## diffused Si junction (initial layer: 42 nm, P 5×10²⁰/cm³, substrate doping: In 1×10¹⁷/cm³, anneal: 0.0018 s at 1250 °C, interstitial density ×0.6)
VASP (r2SCAN) with the Fermi model results
drive-in: 8.78 nm
sheet resistance: 116 Ω/sq
slope at the junction: 0.724 nm/decade
active dopant at the surface: 31.4 10¹⁹ cm⁻³

## 20 nm As-doped Si layer (1×10²¹ cm⁻³) on a substrate doped with In (1×10¹⁸ cm⁻³) after annealing at 1150 °C for 0.6 s with the interstitial concentration scaled by a factor of 3
VASP (LDA) results
drive-in: 12.2 nm
sheet resistance: 246 Ω/sq
slope at the junction: 1.24 nm/decade
active dopant at the surface: 19.7 10¹⁹ cm⁻³

## 60 nm of Si with 4×10²⁰ cm⁻³ As on 5×10¹⁸ cm⁻³ B, after 5 s at 1150 °C with 1.6 times the interstitials
VASP (r2SCAN) with the Fermi model results
drive-in: 52.2 nm
sheet resistance: 95.6 Ω/sq
slope at the junction: 8.30 nm/decade
active dopant at the surface: 15.1 10¹⁹ cm⁻³

## junction formed by annealing 20 nm of Si containing 4×10²⁰ cm⁻³ P over a background doping of 1×10¹⁸ cm⁻³ B for 0.0015 s at 1250 °C
VASP (LDA) results
drive-in: 5.90 nm
sheet resistance: 234 Ω/sq
slope at the junction: 0.845 nm/decade
active dopant at the surface: 35.4 10¹⁹ cm⁻³